at 0 K, the Pockels tensor gives Li7TaO4F4 (I4/mmm) a largest clamped Pockels coefficient r of 0.00 pm/V, a largest clamped n³r over the permittivity along the field of 0.00 pm/V and a clamped n³r in the best direction of 0.0 pm/V.

r2SCAN+rVV10 gives Cu3AlS4 (copper aluminum sulfide) (P-43m, No. 215) a volume of 17.7 Å³/atom.

r2SCAN+rVV10 predicts that RbWCl6 (rubidium tungsten chloride) (R-3, No. 148) has a density of 3.81 g/cm³, an energy above competing phases of 9 meV/atom and a cohesive energy of 3.60 eV/atom.

r2SCAN+rVV10 gives Cs3SbS3 (P213) a volume of 38.1 Å³/atom.

optB86b-vdW gives CuAuCl4 (copper gold chloride) (C2/c, No. 15) an energy of formation of -0.52 eV/atom.

r2SCAN, of the electrons alone, at long wavelengths gives Rb2Te3 (rubidium telluride) (Pnma, No. 62) a birefringence of 1.385 and a refractive index of 2.764.

r2SCAN+rVV10 gives CsSi4(SeH)3Se7 (P-1) a largest Brillouin figure n⁷p²/ρv of 1919.3 10⁻⁹ m² s/kg, a change of the mean refractive index with pressure of 124.99 10⁻³ per GPa, a largest stress-optic coefficient of 78.32 per TPa and a largest acousto-optic figure of merit for longitudinal sound of 320.7 10⁻¹⁵ s³/kg.

G0W0 from r2SCAN predicts that Tl2SrHfS4 (C2/c) (start: r²SCAN) has a least direct gap by G0W0 from r2SCAN of 2.88 eV and an excess of the least direct gap over the band gap by G0W0 from r2SCAN of 0.43 eV.

HSE06 gives Cs2WS4 (P3m1) a theoretical band gap of 2.76 eV.

r2SCAN+rVV10 gives HgZnGeSe4 (I-4, No. 82) a hole mass in the heaviest direction of 0.63 mₑ, a holes' distance to the next band at their edge of 0.00 eV, an electrons' least distance to the next band, among the states near their edge of 1.96 eV, a holes' least distance to the next band, among the states near their edge of 0.00 eV and a greatest mass of either carrier in any direction of 0.63 mₑ.

r2SCAN+rVV10 gives Pb2ThSi2O8 (C2/m, No. 12) an energy of formation of -2.80 eV/atom.

r2SCAN gives ScNb3WSe8 (P63/mmc) an energy of formation of -1.12 eV/atom.